First-principles data

## InGaNSb [Pm, #6]
rev-vdW-DF2 results
remark: doubtful
density of states within about 0.2 eV of the Fermi energy: 0.191 states/eV per atom

## KAsS<sub>2</sub> [P-3m1, #164]
LDA results
elastic stiffness constant C<sub>13</sub>: 33.20 GPa
elastic stiffness constant C<sub>33</sub>: 95.41 GPa
elastic stiffness constant C<sub>44</sub>: 32.43 GPa
isotropic Poisson ratio (VRH): 0.261
longitudinal acoustic velocity (polycrystalline average): 5.339 km/s
polycrystalline transverse sound velocity: 3.036 km/s

## Ba2MnTeO6 [Fm-3m], -0.75% biaxial strain in the (001) plane
PBE0 results
remark: not the ground state
net spin moment: 0.50 μ_B/atom

## HgPb3Se3Te [R3m]
GFN1-xTB (tight binding) results
remark: without LO-TO splitting
highest optical phonon frequency at Γ: 194 cm^-1